formula, space group, theory, remark, ΔE_mix vs. P-6m2 MgZnO2 and P-6m2 MgZnSe2 [meV per atom]
Mg3Zn3Se5O, R32, PBEsol+D3, doubtful: the cell and its end members may not have kept one structure, 128.9